DFT results

At the r2SCAN level, Cu11P3 in Amm2 shows a reflectance (450 nm) of 54 %, a reflectance (550 nm) of 55 %, a reflectance (633 nm) of 57 % and a reflectance (650 nm) of 58 %.

According to r2SCAN, Pt9Zn2Ga in P4/mmm has a reflectance (450 nm) of 63 %, a reflectance (550 nm) of 66 %, a reflectance (633 nm) of 57 % and a reflectance (650 nm) of 56 %.

According to r2SCAN, PtCu3Au4 in C2/m has a reflectance (450 nm) of 58 %, a reflectance (550 nm) of 64 %, a reflectance (633 nm) of 66 % and a reflectance (650 nm) of 66 %.

According to r²SCAN+U, Mn3Sr4Ge3O15 in P63/m has a reflectance (450 nm) of 13 %, a reflectance (550 nm) of 11 %, a reflectance (633 nm) of 11 % and a reflectance (650 nm) of 11 %.

At the r2SCAN level, Sc8C3O in R-3m shows a reflectance (450 nm) of 28 %, a reflectance (550 nm) of 31 %, a reflectance (633 nm) of 44 % and a reflectance (650 nm) of 45 %.

According to r2SCAN, AgPtSr2 in Amm2 has a reflectance (450 nm) of 43 %, a reflectance (550 nm) of 41 %, a reflectance (633 nm) of 53 % and a reflectance (650 nm) of 53 %.

According to r2SCAN, AuIrTi in C2/m has a reflectance (450 nm) of 50 %, a reflectance (550 nm) of 54 %, a reflectance (633 nm) of 56 % and a reflectance (650 nm) of 56 %.

At the r2SCAN level, Sn4In2Sr3 in C2/m shows a reflectance (450 nm) of 58 %, a reflectance (550 nm) of 53 %, a reflectance (633 nm) of 52 % and a reflectance (650 nm) of 52 %.

According to r2SCAN, RhCo2Zr5 in I4/mcm has a reflectance (450 nm) of 54 %, a reflectance (550 nm) of 58 %, a reflectance (633 nm) of 59 % and a reflectance (650 nm) of 60 %.

According to r2SCAN, RhZr2Y in P4mm has a reflectance (450 nm) of 53 %, a reflectance (550 nm) of 56 %, a reflectance (633 nm) of 61 % and a reflectance (650 nm) of 61 %.

At the r2SCAN level, VSi2 in Fddd shows a reflectance (450 nm) of 43 %, a reflectance (550 nm) of 49 %, a reflectance (633 nm) of 52 % and a reflectance (650 nm) of 52 %.

According to r2SCAN, La3Pd2Si3 in Cmcm has a reflectance (450 nm) of 42 %, a reflectance (550 nm) of 43 %, a reflectance (633 nm) of 45 % and a reflectance (650 nm) of 45 %.